Computed values

| crystal | space group | case | method | remark | result | experimental value |
|---|---|---|---|---|---|---|
| Ge2ClF3 | P212121 | - | r2SCAN+rVV10 | - | ρ 3.57 g/cm3; cohesive energy 3.90 eV/atom | - |
| ScZrPd | P4/nmm | - | r²SCAN | - | E_f -0.5 eV/atom | - |
| In4CdAs4Te | P-3m1 | - | r2SCAN+rVV10 | the magnetic order is undecided | net magnetization 0.0 Bohr magnetons per atom | - |
| Zr2CsBTe2 | P-3m1 | - | r2SCAN+rVV10, with faces that a learned potential relaxed and DFT didn't | - | formation energy of a 5 nm nanoparticle from MLIP-relaxed slabs (no DFT relaxation) -0.825 eV/atom | - |
| Pu2C3-type lanthanum sesquicarbide | - | (411) slab | r²SCAN | - | specific surface energy 0.9 J m-2 | - |
| Zr2GaSbTe2 | P-4m2 | - | r²SCAN | - | net magnetization 0.0 Bohr magnetons per atom | - |
| Ti4Pt2C3 | P-3m1 | - | r²SCAN | - | shear modulus μ 116 GPa; Young's modulus of elasticity 297 GPa | - |
| FeSi-type RuSi | P213 | - | r²SCAN | - | E_f -0.7 eV/atom | RuSi (phase not stated): formation enthalpy = -84.5 kJ/mol (298 K) |
| Ba3Te2O7 | C2/c | - | r²SCAN | - | weighted surface energy of the Wulff shape 0.41 J m-2; equilibrium morphology flatness 1.02; elongation of the Wulff shape 1.24; particle sphericity from the Wulff construction 0.94; E_f of a 5 nm nanoparticle -2.110 eV/atom | - |
| TiMnN2 | P2/c | - | r²SCAN | - | ρ 5.42 g/cm3; decomposition energy (negative if stable) 71 meV/atom; cohesive energy 5.57 eV/atom; DOS at EF 0.06 per eV per atom | - |
| Fe3VB4 | P21/m | Cu in dilute solid solution | r²SCAN | - | ΔH_sol(Cu) 0.99 eV; enthalpy of solution of Cu at saturation 0.99 eV; Cu solute misfit volume ΔV -1.1 Å^3; change in heat of solution ΔH_sol on going from the elemental reference to saturation 0.00 eV | - |
| Cu2YBa2Si2 | R-3m | - | r2SCAN+rVV10 | - | bulk modulus K 34 GPa | - |
| ordered In0.5Al0.5Br3 | R3 | - | HSE06 | - | computed Eg^dir 4.15 eV; computed electronic band gap Eg with SOC included 3.95 eV | - |
| TiMo2Au | P42/mmc | (001) surface | r²SCAN | - | r²SCAN adsorption energy E_ads of molecularly adsorbed H2O -1.09 eV | - |
| N8H32ClO32I7 | C2 | - | HSE06+D3 | - | computed Eg 4.1 eV | - |
| Sm(HCO2)3 (samarium(III) formate) | R3m | - | r2SCAN+rVV10 | - | ρ 3.74 g/cm3; decomposition energy (negative if stable) 113 meV/atom | - |